Computed values

atomic fluorine adsorbed as a layer on Si-terminated C54-TiSi2(111), cell cross-section 1.36 nm^2 by r²SCAN+rVV10//rev-vdW-DF2 (remark: not checked against measurements; the surface itself rearranges; at best metastable in rev-vdW-DF2; lies above a mixture of thinner and denser layers in rev-vdW-DF2; may be far too high, as forms that rebuild the surface were set aside) → mean energy of formation per adsorbate from F2(g) at 13.2 per nm² -4.10 eV